First-principles data

PdCa<sub>2</sub>O<sub>4</sub> [Cmmm] by WC (remark: without LO-TO splitting) -> top zone-centre optical mode 529 cm^-1
SnNb<sub>4</sub>C<sub>2</sub>P [P-6m2] by hybrid DFT (HSE06) -> E<sub>f</sub> -0.8 eV/atom
B<sub>6</sub>Sb<sub>5</sub>P [P31m] by r2SCAN+D3(BJ) (remark: doubtful) -> direction-averaged optical dielectric constant 10.48, orientationally averaged refractive index in the long-wavelength limit 3.237
Mo<sub>3</sub>SnS<sub>6</sub>Te<sub>2</sub> [P3m1] by HSE06+D3(BJ) -> E<sub>f</sub> -0.6 eV/atom
B19 RhMo, +2.4% uniaxial deformation along [010] by DFT-PBEsol (remark: without LO-TO splitting) -> top zone-centre optical mode 222 cm^-1
ZnBeGe<sub>2</sub>As<sub>4</sub> [I-42m] by DFT-PBEsol -> volume 21 Å3/atom
Ti<sub>4</sub>GeC<sub>2</sub>S [P-6m2] by DFT-PBEsol -> resistivity ρ at 300 K 27 micro-ohm cm
Zn<sub>4</sub>Ag<sub>3</sub>Co [P4/mmm] by DFT-PBEsol -> B<sub>0</sub> 126 GPa
BaPbSO6 [P312] by r2SCAN+rVV10 -> m<sub>e</sub>* 0.47 m_e
BiSeO [I4/mmm], +2% uniaxial deformation along [001] by DFT-PBEsol -> volume 20 Å3/atom
RuCo<sub>3</sub>Mo<sub>4</sub>W<sub>2</sub> [Amm2] by hybrid DFT (HSE06) -> D(E) averaged from about 0.4 eV below to about 0.4 eV above E<sub>F</sub> 0.326 states/eV per atom, near-E<sub>F</sub> spin polarization -17.11 %, highest spin moment of any atom 2.162 μB
Hf<sub>4</sub>C<sub>2</sub>SbP [P-6m2] by PET-OMat-S (machine-learned potential) -> minimum optical phonon frequency ω<sub>min</sub> at the Γ point (imaginary modes negative) 67.48 cm^-1
chalcopyrite CuBS<sub>2</sub>, biaxially strained by +1% in the (110) plane by DFT-PBEsol (remark: without LO-TO splitting) -> top zone-centre optical mode 652 cm^-1
ZnBeGeSiAs<sub>4</sub> [I-4] by DFT (r2SCAN) -> E<sub>f</sub> -0.3 eV/atom
ScHgRbF<sub>6</sub> [P312], +2.4% uniaxial deformation along [11-20] by PET-OMat-S+D3(BJ) (machine-learned potential) -> energy relative to the unstrained structure 0.858 meV/atom, uniaxial stress (tension positive) 0.637 GPa
GaInS<sub>2</sub> [Pmn2<sub>1</sub>] by DFT-PBEsol (remark: doubtful: it relaxed to a cell whose proportions differ from the given one's by over 8%) -> B<sub>0</sub> 36 GPa
SnMo<sub>2</sub>C [P-6m2] by DFT-PBEsol -> minimum optical phonon frequency ω<sub>min</sub> at the Γ point (imaginary modes negative) 101.6 cm^-1, conduction-electron mean free path at 300 K 1.840 nm
Zn<sub>4</sub>SnS<sub>5</sub> [Imm2] by DFT (r2SCAN) -> E<sub>f</sub> -0.8 eV/atom
ZnAuAgSiSe<sub>4</sub> [I-4] by DFT (r2SCAN) (remark: without LO-TO splitting) -> top zone-centre optical mode 400 cm^-1
CaSiP2O8 [C2/m] by WC -> calculated VBM–CBM gap 5.6 eV
Ca<sub>2</sub>SrSSe<sub>2</sub> [Immm] by DD-RSH-CAM -> calculated VBM–CBM gap 3.8 eV
NiGa2Se4 [P-42m] by PBEsol+SOC -> D(E) averaged from about 0.2 eV below to about 0.2 eV above E<sub>F</sub> 0.644 states/eV per atom, highest spin moment of any atom 0.875 μB, maximum magnitude of the site-projected orbital moment 0.093 μB
Ag2Ga2SeSTe2 [C2] by DFT (r2SCAN) -> E<sub>f</sub> -0.4 eV/atom
Al<sub>2</sub>Co [I4/mmm] by DFT (LDA) -> E<sub>f</sub> -0.5 eV/atom
IrCoNbSi<sub>2</sub> [I-4m2] by DFT-PBEsol -> B<sub>0</sub> 231 GPa
Ag<sub>2</sub>InAu [P4/mmm] by DFT-PBEsol -> minimum optical phonon frequency ω<sub>min</sub> at the Γ point (imaginary modes negative) 67.62 cm^-1
Na2TlPO4 [I-42m] by HLE16 -> direction-averaged optical dielectric constant 2.586, orientationally averaged refractive index in the long-wavelength limit 1.608, optical anisotropy Δn (n<sub>e</sub> − n<sub>o</sub>) -0.009
rhombohedral Bi [R-3m] by DFT (LDA) (remark: doubtful) -> D(E) averaged from about 0.4 eV below to about 0.4 eV above E<sub>F</sub> 0.249 states/eV per atom
YAg2GaS4 [I-4], on the lattice of ScAg2GaS4 by HSE12s -> calculated VBM–CBM gap 2.9 eV
Pb<sub>3</sub>AuBa [I4mm] by r2SCAN+SOC -> D(E) averaged from about 0.2 eV below to about 0.2 eV above E<sub>F</sub> 0.378 states/eV per atom
Zn<sub>2</sub>SeTe [Pmc2<sub>1</sub>] by SCAN0 -> calculated smallest direct gap 3.118 eV; vs observed: ZnSe0.5Te0.5 (alloy, F-43m): band gap 2.12 eV
tetragonal HfSrO<sub>3</sub>, biaxially strained by -1.5% in the (110) plane by DFT (r2SCAN) (remark: without LO-TO splitting) -> top zone-centre optical mode 864 cm^-1